[r2SCAN+rVV10] adsorbed antimony cluster of 2 atoms on clean NiAl(110), most stable isomer not lying flat on the surface: shortest Sb-Sb distance in the cluster = 2.64 Å, shortest distance to a surface Ni atom = 2.51 Å, sum of the Bader charges of the cluster atoms = -0.42 e, cluster net spin magnetic moment from Hirshfeld analysis = 1.2 Bohr magnetons, cluster–support adhesion energy, E_adh (gas-phase cluster fixed in the adsorbed geometry as reference, positive for binding) = 2.02 eV
[r2SCAN+rVV10] cluster of 5 Sb atoms on Ir(111), minimum-energy surface-parallel geometry (remark: the program warned about an electronic state): shortest Sb-Sb distance in the cluster = 3.20 Å, shortest distance to a surface Ir atom = 2.56 Å, sum of the Bader charges of the cluster atoms = 2.50 e, cluster net spin magnetic moment from Hirshfeld analysis = 0.0 Bohr magnetons, cluster–support adhesion energy, E_adh (gas-phase cluster fixed in the adsorbed geometry as reference, positive for binding) = 18.73 eV
[r2SCAN+rVV10] cluster of 6 Sb atoms on Pt(111), minimum-energy surface-parallel geometry (remark: the program warned about an electronic state): shortest Sb-Sb distance in the cluster = 3.25 Å, shortest distance to a surface Pt atom = 2.53 Å, sum of the Bader charges of the cluster atoms = 3.67 e, cluster net spin magnetic moment from Hirshfeld analysis = 0.0 Bohr magnetons, cluster–support adhesion energy, E_adh (gas-phase cluster fixed in the adsorbed geometry as reference, positive for binding) = 21.47 eV
[r2SCAN+rVV10] a 5-atom Sb cluster on monolayer 1T-HfS2, lowest heaped or upright form: shortest Sb-Sb distance in the cluster = 2.82 Å, shortest distance to a surface S atom = 2.61 Å, sum of the Bader charges of the cluster atoms = 0.70 e, cluster net spin magnetic moment from Hirshfeld analysis = 0.0 Bohr magnetons, cluster–support adhesion energy, E_adh (gas-phase cluster fixed in the adsorbed geometry as reference, positive for binding) = 1.22 eV